First-principles data

gas-phase dissociative electron attachment e⁻ + hmds → (CH3)2SiNSi(CH3)3 + CH3⁻, parent molecule: bis(trimethylsilyl)aminyl radical; CCSD(T)//ωB97X-D3(BJ) (remark: not checked against measurements); thermochemical threshold E$_{th}$(0 K) 1.47 eV
diamond cubic Si (Fd-3m), substitutional rhenium dopant (ReSi), charge -1, no free-carrier scattering, 1e20 defects/cm³; r2SCAN + T-matrix and Boltzmann transport (remark: this method missed its lab check on dopants that give free carriers); κ$_{L}$ (300 K, defect mass perturbation only) 60.3 W/m·K; phonon thermal conductivity at 300 K with defect-induced force-constant changes but no mass difference 129 W/m·K
gas-phase dissociation TiCpBr → TiCp + Br; CCSD(T)//ωB97X-D3(BJ) (remark: not checked against measurements; a ground state's spin is unsure); bond dissociation energy at 0 K 4.89 eV
180° domain boundary on (10-10) in wurtzite ZnO, the zigzag inversion boundary IDB*, at +4% biaxial strain across the polar axis; r2SCAN+rVV10 (remark: this method missed its lab check); lattice expansion perpendicular to the wall plane 5 pm
the gas-phase dissociative electron attachment e⁻ + SiMe3(OtBu) → SiMe3 + OtBu⁻; PBE0-D3(BJ)//ωB97X-D3(BJ) (remark: not checked against measurements); thermochemical threshold E$_{th}$(0 K) 3.11 eV
gaseous SiMe2F2⁺, doublet, cation of: difluorodimethylsilane; ωB97X-D3(BJ); distance from the Si centre to the nearest ligand C atom 1.832 Å; maximum centre-to-ligand Si–C distance 2.143 Å; silicon–fluorine distance (centre to ligand) 1.557 Å; C–Si–C angle 103 degrees; narrowest C–Si–F angle 100 degrees; maximum bond angle θ(C-Si-F) 118 degrees
the gas-phase reaction WF4 + SiH4 → WHF3 + SiH3F; PBE0-D3(BJ) (remark: not checked against measurements); ΔH$_{rxn}$ at 298 K -10.6 kJ mol⁻¹; reaction entropy at 298 K and 1 bar 42 J/(mol K)
SiO$_{2}$-capped Si$_{0.75}$Ge$_{0.25}$(001) pseudomorphically strained to silicon, O atom (bonded to 2 Si at 1.61 to 1.67 Å with an angle of 137°; 2.8 Å from the defect's centre; 0.7 Å into the amorphous SiO2 from the interface) at interstitial H (charge -1; 3.3 Å into the amorphous SiO2 from the interface) in a stack; r2SCAN ΔSCF on HSE06 geometries (remark: atoms' shifts narrowly missed their lab check; one small model of the interface; the alloy is an ordered stand-in; a bond of the stack has broken); O 1s binding energy shift with respect to the same atom without the defect -0.48 eV
the aqueous cleavage of the Si-Si bond of Si(OSiH3)(SiH3)(OH)-SiH3 (a cluster model of silicon with oxygen) by OH⁻, 3 further explicit waters, etchant at 1 mol/L, associative path; LC-ωPBE-D3(BJ)/SMD//B3LYP-D4 (remark: this method missed its lab check); complexation free energy at 25 °C (reactant complex minus separated reactants) -15.0 kJ mol⁻¹; G$_{rel}$ of the Si–O bond-forming, H-transfer transition state TS1 (25 °C, zero at separated reactants) 38.8 kJ mol⁻¹; Gibbs free energy of the first intermediate (adduct) relative to the separated reactants at 25 °C 7.4 kJ mol⁻¹; Gibbs energy change from the separated reactants to transition state 2 (Si–Si bond scission) at 25 °C 21.1 kJ mol⁻¹; Gibbs energy of the 2nd intermediate with respect to the infinitely separated reactants at 25 °C (bond ruptured, new group attached to the centre) -0.1 kJ mol⁻¹; G$_{rel}$ of the 3rd TS (H transfer, T = 25 °C, zero at separated reactants) 0.8 kJ mol⁻¹
the gas-phase dissociation SeMe(CF3)⁺ → SeMe + CF3⁺; ωB97M-V//ωB97X-D3(BJ) (remark: not checked against measurements); E$_{diss}$ at 0 K 2.48 eV
gallium-doped wurtzite Al$_{0.67}$Sc$_{0.33}$N (8.33% of cation sites), (0001) film at +2% biaxial strain, one quasi-random Al28Sc16Ga4N48 cell; LDA (remark: the same calculation in r2SCAN+rVV10 missed its lab check); ε∞ (E ⊥ c) 5.52; electronic contribution-only relative permittivity ε$_{∞}$,33, 3 ∥ c 5.88
the gas-phase ion-pair formation e⁻ + CH2Br2 → CH2Br⁺ + Br⁻ + e⁻; r2SCAN-D4//ωB97X-D3(BJ) (remark: not checked against measurements); thermochemical threshold E$_{th}$(0 K) 8.08 eV
W(CH$_{3}$)Cl$_{4}$/W(110) adsorption system; optB88-vdW//rev-vdW-DF2 (remark: the same calculation in rev-vdW-DF2 missed its lab check); formation energy referenced to solid W and gas-phase CH$_{4}$, HCl and H$_{2}$ -5.12 eV
the reaction CH2NC* → CH2* + CN* on Al/Rh-terminated RhAl(110); optB88-vdW//rev-vdW-DF2 (remark: the same calculation in rev-vdW-DF2 missed its lab check); activation barrier relative to the adsorbed reactant 0.63 eV
clean Ge-terminated Si(001)-(2×1), reaction Te (adatom) + Ge (top layer) → Te (top layer) + Ge (adatom) (an adatom's exchange into the top layer), 2.36 nm² cell; transition-state theory on r2SCAN+rVV10 (remark: not checked against measurements); log10 of the rate constant in s⁻¹ at 400 °C 4.5; log10 of the rate constant in s⁻¹ at 600 °C 6.4; log10 of the rate constant in s⁻¹ at 800 °C 7.6; log10 of the rate constant in s⁻¹ at 1000 °C 8.5
rock salt Al0.67Sc0.33N with Zn on 18.8% of the cation sites and compensating vacancies on 6.25% of the N sites, stress-free, one quasi-random Al23Sc16Zn9N45 cell; r2SCAN+rVV10 (remark: this method missed its lab check); energy above the wurtzite phase 45.6 meV per formula unit
NH$_{2}$/NH-terminated β-Si$_{3}$N$_{4}$(0001) (6.0 NH$_{2}$ nm⁻², 6.0 NH nm⁻²), band of the Si-N stretch of NH2 bonded to Si (mixed with the bend of CH bonded to two C and Hf; motion of the slab's own bonds; one mode per cell) at the reacting site after the step N-H* + Hf(MeCp)2Me(OMe) → N-Hf(MeCp)2(OMe)* + CH4, 1.5 nm² cell; r2SCAN+rVV10 (remark: the product may have lower forms); mean internuclear distance r of the bonds taking part in the stretch 1.730 Å; longitudinal Cartesian force constant between the bonded atoms 19.8 eV/Å²; participation of the named motion in the band 42 %
monoclinic HfO2 (P21/c), Sn on Hf's site, net spin 1 μB at charge -1 and 0 μB at charge -2; HSE06 (remark: one charge is never the lowest (negative U); such values missed their lab check); structural relaxation energy of the q = -1 state from the atomic positions of the q = -2 state 1.18 eV; Huang-Rhys parameter for charge state -1, from the relaxed geometry of charge state -2 23; effective phonon energy ħΩ in charge state -1, along the -1/-2 configuration coordinate 45 meV; structural relaxation energy of the q = -2 state from the atomic positions of the q = -1 state 1.11 eV; Huang-Rhys parameter for charge state -2, from the relaxed geometry of charge state -1 23; effective phonon energy ħΩ in charge state -2, along the -1/-2 configuration coordinate 42 meV
SiH$_{2}$I$_{2}$ adsorbed on Si-terminated t-MoSi$_{2}$(112); rev-vdW-DF2; adsorption zero-point energy difference, adsorbed minus free state 0.01 eV; net QTAIM charge on the adsorbate 0.06 e; adsorption-induced work function change at a coverage of one adsorbate per 1.24 nm² -0.44 eV; upper end of the adsorbate's harmonic vibrational spectrum 2187 1/cm
a-In–Ga–Zn–O with cation ratio In:Ga:Zn = 1:3:2, H atom (of a hydroxyl; nearest O at 0.983 and 1.83 Å; its O has Ga at 1.85 Å (which has 4 O), Zn at 2.00 Å (3 O)) at interstitial H (charge -1; as a hydroxyl; nearest metals Ga at 2.5 Å, Zn at 2.5 Å, Ga at 2.6 Å, In at 3.0 Å and Zn at 3.4 Å); LAK on r2SCAN geometries (remark: such values missed their lab check, which had only other elements; a learned potential made the glass; metals trap two of the electrons, and in HSE06 such forms are almost never as stable as charge +1); ²H quadrupole coupling constant C_Q 0.238 MHz; quadrupolar asymmetry parameter η$_{Q}$ 0.07
amorphous InGaZnO$_{4}$ generated with a cooling rate of 270 K/ps, O atom (bonded to 2 In and 1 Ga at 1.86 to 2.15 Å), defect-free, quenched sample 1; r2SCAN (remark: such values missed their lab check; a learned potential made the glass); C_Q(¹⁷O) 3.78 MHz; quadrupolar asymmetry parameter η$_{Q}$ 0.65
Ir(111), with a quarter layer of O in fcc hollows (2×2), N atom (bonded to 2 C and Ti, and to Ir of the surface; one of 2 alike) of intact adsorbed Ti(NMe2)4, coverage 0.98 per nm²; r2SCAN+rVV10 (remark: partly dissociated, with a bond stretched by over 18%); distance from N to its nearest bonded C neighbour 1.47 Å; largest bonded N–C distance 1.48 Å; N-Ti bond distance 2.34 Å; N–Ir bond length to the surface 2.17 Å; height relative to the topmost heavy atom of the surface before adsorption 1.1 Å
m-phase HfO$_{2}$ (P21/c) with a titanium content of 12.5% of all cations, clamped to the polar phase's (001) plane at +2% biaxial strain, in its own lowest orientation, one quasi-random Hf28Ti4O64 cell; PBEsol (remark: not checked against measurements); one third of the trace of the static dielectric tensor at fixed strain 20.4; out-of-plane static dielectric constant at constant strain, long and twofold axes lying in the film plane 24.0; tr(ε$_{∞}$)/3 5.22; smallest principal static relative permittivity, strain-clamped 16.4; intermediate principal value of the clamped static dielectric tensor 20.7; largest principal static ε$_{r}$ at constant strain 24.1
hydroxylated monoclinic ZrO2(-111), with 4.5 bridging OH per nm², reaction [C5H7O2]* + Hf(NMe2)4 → NMe2* + [C5H7O2]Hf(NMe2)3* (Hf(NMe2)4 = tetrakis(dimethylamido)hafnium) at a full inhibitor layer of acetylacetone (enol) (bound by Hacac + OH* → C5H7O2* + H2O; 3.0 per nm²), 1.33 nm² cell; optB88-vdW//r2SCAN+rVV10 (remark: not checked against measurements; from a constrained structure, not a true saddle); ΔE‡ relative to the separated reactants 3.31 eV; E$_{a}$ from the adsorbed state 4.10 eV